Measurements on SrWO4 (I41/a) find a formation enthalpy of -1639.7 kJ/mol (tetragonal, 298 K).
Task: estimate the PBEsol result for scheelite strontium tungstate.
Answer: ΔH_f -2.71 eV per atom

Task: estimate the r²SCAN result for the (100) surface of CeIr2 (space group Fd-3m).
Answer: electron work function 3.50 eV